ZrPtSe₄ (space group P2/m, no. 10)
functional: rev-vdW-DF2
atomic volume: 23.1 A^3/atom

Sr₄CuAg₃Zn₂ (space group Cm, no. 8), +2% biaxial strain in the (001) plane
functional: GGA-PBEsol
atomic volume: 26.3 A^3/atom